r2SCAN with spin–orbit coupling run on Ca4Cu3Zn2P5 in P63/mmc, holes (remark: The undoped crystal's own electrons and holes change the coefficient by 10 μV/K or more up to 10¹⁹ per cm³ at 300 K, up to 10¹⁹ at 600 K and up to 10²⁰ at 900 K, and the second set's often at heavier doping and lower temperature too. Those values hang on the gap, and on giving electrons and holes the same relaxation time. r2SCAN usually makes a gap too narrow. HSE06 gives these bands a gap of 0.59 eV) finished: peak relaxation-time-normalized power factor at 300 K = 5.4 ×10¹⁰ W/(m K² s), peak relaxation-time-normalized power factor at 600 K = 9.1 ×10¹⁰ W/(m K² s), peak relaxation-time-normalized power factor at 900 K = 18 ×10¹⁰ W/(m K² s)
HSE06 with spin–orbit coupling run on Ba1 Ca6 O17 V4 in #166, n-type carriers (remark: The electrons are so heavy that they may hop rather than move in bands, which the calculation assumes) finished: peak relaxation-time-normalized power factor at 300 K = 3.9 ×10¹⁰ W/(m K² s), peak relaxation-time-normalized power factor at 600 K = 2.7 ×10¹⁰ W/(m K² s), peak relaxation-time-normalized power factor at 900 K = 2.2 ×10¹⁰ W/(m K² s)
r2SCAN with spin–orbit coupling run on TaO2 in I41/a, holes (remark: The undoped crystal's own electrons and holes change the coefficient by 10 μV/K or more up to 10¹⁹ per cm³ at 600 K and up to 10²⁰ at 900 K, and the second set's often at heavier doping and lower temperature too. Those values, of which some even have their sign reversed, hang on the gap, and on giving electrons and holes the same relaxation time. r2SCAN usually makes a gap too narrow. HSE06 gives these bands a gap of 1.32 eV; The holes are so heavy that they may hop rather than move in bands, which the calculation assumes) finished: peak relaxation-time-normalized power factor at 300 K = 8.1 ×10¹⁰ W/(m K² s), peak relaxation-time-normalized power factor at 600 K = 18 ×10¹⁰ W/(m K² s), peak relaxation-time-normalized power factor at 900 K = 22 ×10¹⁰ W/(m K² s)
HSE06 with spin–orbit coupling run on La1 Na1 O8 S2 in #2, n-type carriers (remark: The electrons are so heavy that they may hop rather than move in bands, which the calculation assumes) finished: peak relaxation-time-normalized power factor at 300 K = 2.2 ×10¹⁰ W/(m K² s), peak relaxation-time-normalized power factor at 600 K = 1.6 ×10¹⁰ W/(m K² s), peak relaxation-time-normalized power factor at 900 K = 1.3 ×10¹⁰ W/(m K² s)
HSE06 with spin–orbit coupling run on γ-Ge₃N₄ in #227, n-type carriers finished: peak relaxation-time-normalized power factor at 300 K = 7.7 ×10¹⁰ W/(m K² s), peak relaxation-time-normalized power factor at 600 K = 23 ×10¹⁰ W/(m K² s), peak relaxation-time-normalized power factor at 900 K = 46 ×10¹⁰ W/(m K² s)
r2SCAN with spin–orbit coupling run on Bi1 Sb3 Te6 in #160, p-type carriers (remark: The undoped crystal's own electrons and holes change the coefficient by 10 μV/K or more up to 10¹⁹ per cm³ at 300 K, up to 10¹⁹ at 600 K and up to 10²⁰ at 900 K, and the second set's often at heavier doping and lower temperature too. Those values hang on the gap, and on giving electrons and holes the same relaxation time. r2SCAN usually makes a gap too narrow. HSE06 gives these bands a gap of 0.13 eV) finished: peak relaxation-time-normalized power factor at 300 K = 19 ×10¹⁰ W/(m K² s), peak relaxation-time-normalized power factor at 600 K = 30 ×10¹⁰ W/(m K² s), peak relaxation-time-normalized power factor at 900 K = 37 ×10¹⁰ W/(m K² s)
HSE06 with spin–orbit coupling run on Na₂S·5H₂O in #63, p-type carriers (remark: The holes are so heavy that they may hop rather than move in bands, which the calculation assumes) finished: peak relaxation-time-normalized power factor at 300 K = 16 ×10¹⁰ W/(m K² s), peak relaxation-time-normalized power factor at 600 K = 18 ×10¹⁰ W/(m K² s), peak relaxation-time-normalized power factor at 900 K = 17 ×10¹⁰ W/(m K² s)
HSE06 with spin–orbit coupling run on Cd1 In4 Sb4 Se1 in #160, p-type carriers finished: peak thermoelectric power factor per relaxation time at 300 K for a thermopower magnitude of 100 μV/K or more = 2.0 ×10¹⁰ W/(m K² s), peak thermoelectric power factor per relaxation time at 600 K for a thermopower magnitude of 100 μV/K or more = 3.4 ×10¹⁰ W/(m K² s), peak thermoelectric power factor per relaxation time at 900 K for a thermopower magnitude of 100 μV/K or more = 13 ×10¹⁰ W/(m K² s)
HSE06 with spin–orbit coupling run on Ba1 F6 Te1 in #43, p-type carriers (remark: The holes are so heavy that they may hop rather than move in bands, which the calculation assumes) finished: peak relaxation-time-normalized power factor at 300 K = 5.6 ×10¹⁰ W/(m K² s), peak relaxation-time-normalized power factor at 600 K = 5.2 ×10¹⁰ W/(m K² s), peak relaxation-time-normalized power factor at 900 K = 4.8 ×10¹⁰ W/(m K² s)
HSE06 with spin–orbit coupling run on Ca3Al2Ge2 in Immm, electrons finished: peak relaxation-time-normalized power factor at 900 K = 0.16 ×10¹⁰ W/(m K² s)
r2SCAN with spin–orbit coupling run on β-K₂Te₂, n-type carriers (remark: The undoped crystal's own electrons and holes change the coefficient by 10 μV/K or more up to 10¹⁸ per cm³ at 900 K, and the second set's often at heavier doping and lower temperature too. Those values hang on the gap, and on giving electrons and holes the same relaxation time. r2SCAN usually makes a gap too narrow. HSE06 gives these bands a gap of 1.19 eV) finished: peak thermoelectric power factor per relaxation time at 600 K for a thermopower magnitude of 100 μV/K or more = 7.5 ×10¹⁰ W/(m K² s), peak thermoelectric power factor per relaxation time at 900 K for a thermopower magnitude of 100 μV/K or more = 20 ×10¹⁰ W/(m K² s)
HSE06 with spin–orbit coupling run on SrB2C2 in I4/mcm, holes finished: peak relaxation-time-normalized power factor at 300 K = 17 ×10¹⁰ W/(m K² s), peak relaxation-time-normalized power factor at 600 K = 58 ×10¹⁰ W/(m K² s), peak relaxation-time-normalized power factor at 900 K = 99 ×10¹⁰ W/(m K² s)
HSE06 with spin–orbit coupling run on Cu2CdSnTe2S2 in Fmm2, holes finished: peak relaxation-time-normalized power factor at 300 K = 12 ×10¹⁰ W/(m K² s), peak relaxation-time-normalized power factor at 600 K = 33 ×10¹⁰ W/(m K² s), peak relaxation-time-normalized power factor at 900 K = 53 ×10¹⁰ W/(m K² s)
r2SCAN with spin–orbit coupling run on Ga4 O15 Sr6 Y2 in #5, p-type carriers (remark: The holes are so heavy that they may hop rather than move in bands, which the calculation assumes) finished: peak relaxation-time-normalized power factor at 600 K = 7.4 ×10¹⁰ W/(m K² s), peak relaxation-time-normalized power factor at 900 K = 8.1 ×10¹⁰ W/(m K² s)
HSE06 with spin–orbit coupling run on ordered Mg₀.₂Cd₀.₈Te in #160, p-type carriers finished: peak relaxation-time-normalized power factor at 300 K = 3.9 ×10¹⁰ W/(m K² s), peak relaxation-time-normalized power factor at 600 K = 11 ×10¹⁰ W/(m K² s), peak relaxation-time-normalized power factor at 900 K = 21 ×10¹⁰ W/(m K² s)
r2SCAN with spin–orbit coupling run on ordered MgTe₀.₇₅S₀.₂₅ in #31, n-type carriers finished: peak relaxation-time-normalized power factor at 300 K = 6.1 ×10¹⁰ W/(m K² s), peak relaxation-time-normalized power factor at 600 K = 20 ×10¹⁰ W/(m K² s), peak relaxation-time-normalized power factor at 900 K = 37 ×10¹⁰ W/(m K² s)
HSE06 with spin–orbit coupling run on Bi2 Ge3 S6 in #12, n-type carriers finished: peak thermoelectric power factor per relaxation time at 300 K for a thermopower magnitude of 100 μV/K or more = 2.2 ×10¹⁰ W/(m K² s), peak thermoelectric power factor per relaxation time at 600 K for a thermopower magnitude of 100 μV/K or more = 4.6 ×10¹⁰ W/(m K² s), peak thermoelectric power factor per relaxation time at 900 K for a thermopower magnitude of 100 μV/K or more = 16 ×10¹⁰ W/(m K² s)
HSE06 with spin–orbit coupling run on Cu1 In1 S2 in #160, p-type carriers finished: peak thermoelectric power factor per relaxation time at 300 K for a thermopower magnitude of 100 μV/K or more = 10 ×10¹⁰ W/(m K² s)
HSE06 with spin–orbit coupling run on LaYCu2O4 in P-3m1, holes finished: peak relaxation-time-normalized power factor at 300 K = 31 ×10¹⁰ W/(m K² s), peak relaxation-time-normalized power factor at 600 K = 55 ×10¹⁰ W/(m K² s), peak relaxation-time-normalized power factor at 900 K = 66 ×10¹⁰ W/(m K² s)
r2SCAN with spin–orbit coupling run on I1 Nb1 O2 in #62, n-type carriers (remark: The undoped crystal's own electrons and holes change the coefficient by 10 μV/K or more up to 10¹⁸ per cm³ at 900 K, and the second set's often at heavier doping and lower temperature too. Those values hang on the gap, and on giving electrons and holes the same relaxation time. r2SCAN usually makes a gap too narrow. HSE06 gives these bands a gap of 1.67 eV) finished: peak relaxation-time-normalized power factor at 300 K = 14 ×10¹⁰ W/(m K² s), peak relaxation-time-normalized power factor at 600 K = 35 ×10¹⁰ W/(m K² s), peak relaxation-time-normalized power factor at 900 K = 55 ×10¹⁰ W/(m K² s)
HSE06 with spin–orbit coupling run on W3MoSe8 in P-6m2, holes finished: peak relaxation-time-normalized power factor at 300 K = 8.5 ×10¹⁰ W/(m K² s), peak relaxation-time-normalized power factor at 600 K = 20 ×10¹⁰ W/(m K² s), peak relaxation-time-normalized power factor at 900 K = 31 ×10¹⁰ W/(m K² s)
HSE06 with spin–orbit coupling run on Fe1 Ge1 Mn1 Ta1 in #216, n-type carriers finished: peak relaxation-time-normalized power factor at 300 K = 6.9 ×10¹⁰ W/(m K² s), peak relaxation-time-normalized power factor at 600 K = 18 ×10¹⁰ W/(m K² s), peak relaxation-time-normalized power factor at 900 K = 30 ×10¹⁰ W/(m K² s)
r2SCAN with spin–orbit coupling run on Bi1 Mg1 O5 V1 in #14, n-type carriers (remark: The electrons are so heavy that they may hop rather than move in bands, which the calculation assumes) finished: peak relaxation-time-normalized power factor at 900 K = 9.8 ×10¹⁰ W/(m K² s)
HSE06 with spin–orbit coupling run on K₂C₂O₄·H₂O in #15, p-type carriers (remark: The holes are so heavy that they may hop rather than move in bands, which the calculation assumes) finished: peak relaxation-time-normalized power factor at 300 K = 5.9 ×10¹⁰ W/(m K² s)
HSE06 with spin–orbit coupling run on Li3 O4 Ta1 in #13, p-type carriers finished: peak relaxation-time-normalized power factor at 300 K = 9.8 ×10¹⁰ W/(m K² s), peak relaxation-time-normalized power factor at 600 K = 17 ×10¹⁰ W/(m K² s), peak relaxation-time-normalized power factor at 900 K = 20 ×10¹⁰ W/(m K² s)
HSE06 with spin–orbit coupling run on stibnite Sb2S3 in Pnma, holes finished: peak relaxation-time-normalized power factor at 300 K = 8.6 ×10¹⁰ W/(m K² s), peak relaxation-time-normalized power factor at 600 K = 23 ×10¹⁰ W/(m K² s), peak relaxation-time-normalized power factor at 900 K = 38 ×10¹⁰ W/(m K² s)
r2SCAN with spin–orbit coupling run on Mo2 Se6 W1 in #156, n-type carriers (remark: The undoped crystal's own electrons and holes change the coefficient by 10 μV/K or more up to 10¹⁸ per cm³ at 900 K, and the second set's often at heavier doping and lower temperature too. Those values hang on the gap, and on giving electrons and holes the same relaxation time. r2SCAN usually makes a gap too narrow. HSE06 gives these bands a gap of 1.30 eV) finished: peak relaxation-time-normalized power factor at 300 K = 21 ×10¹⁰ W/(m K² s), peak relaxation-time-normalized power factor at 600 K = 45 ×10¹⁰ W/(m K² s), peak relaxation-time-normalized power factor at 900 K = 61 ×10¹⁰ W/(m K² s)
HSE06 with spin–orbit coupling run on Nb4 O15 Sr5 in #165, p-type carriers (remark: The holes are so heavy that they may hop rather than move in bands, which the calculation assumes) finished: peak relaxation-time-normalized power factor at 300 K = 13 ×10¹⁰ W/(m K² s), peak relaxation-time-normalized power factor at 600 K = 15 ×10¹⁰ W/(m K² s), peak relaxation-time-normalized power factor at 900 K = 16 ×10¹⁰ W/(m K² s)
HSE06 with spin–orbit coupling run on Ba3ScTe5 in P63/mcm, holes finished: peak relaxation-time-normalized power factor at 600 K = 0.053 ×10¹⁰ W/(m K² s), peak relaxation-time-normalized power factor at 900 K = 0.13 ×10¹⁰ W/(m K² s)
r2SCAN with spin–orbit coupling run on Bi1 S3 Sb3 Te3 in #8, n-type carriers (remark: The undoped crystal's own electrons and holes change the coefficient by 10 μV/K or more up to 10¹⁹ per cm³ at 600 K and up to 10¹⁹ at 900 K, and the second set's often at heavier doping and lower temperature too. Those values hang on the gap, and on giving electrons and holes the same relaxation time. r2SCAN usually makes a gap too narrow. HSE06 gives these bands a gap of 0.27 eV) finished: peak thermoelectric power factor per relaxation time at 900 K for a thermopower magnitude of 100 μV/K or more = 30 ×10¹⁰ W/(m K² s)
HSE06 with spin–orbit coupling run on Ca1 Cu1 S3 Y1 in #63, p-type carriers finished: peak thermoelectric power factor per relaxation time at 300 K for a thermopower magnitude of 100 μV/K or more = 7.6 ×10¹⁰ W/(m K² s)
HSE06 with spin–orbit coupling run on Cd1 In4 P4 Se1 in #160, p-type carriers finished: peak thermoelectric power factor per relaxation time at 600 K for a thermopower magnitude of 100 μV/K or more = 18 ×10¹⁰ W/(m K² s)